Mn3OPt in #115, +0.8% [110] uniaxial strain by r2SCAN => mean transverse strain -0.226 %
Ge7Si6Sn in #160, +2% [0001] uniaxial strain by PBEsol => mean transverse strain -0.333 %